Simulation summary

* beta-Ga₂O₃, Li_{Ga}–Hᵢ pair, charge +1, spin 1, on the Ga site with 4 O at a mean 1.84 Å, about Cs symmetry, nucleus: Ga with 4 O at 1.82 to 1.89 Å, 1.89 Å from the atom with the most spin, mean of 2 alike: r²SCAN on HSE06 geometries (remark: the sign means little, as η is near 1) ⁶⁹Ga quadrupole coupling constant 20.7 MHz
* wurtzite GaN in P63mc, Mg on Ga's site next to Mn on Ga's site, charge 0, spin 3/2, about Cs symmetry, nucleus: Ga with 4 N at 1.94 to 1.98 Å, 3.17 Å from the atom with the most spin, mean of 2 alike: HSE06 ⁶⁹Ga quadrupole coupling constant 8.96 MHz, EFG asymmetry parameter η 0.27, net spin within the atom's Voronoi cell 0.005 electrons, local s-channel spin population (PAW-sphere projection) 0.002 electrons, p-projected spin magnetization within the atom's PAW sphere 0.002 electrons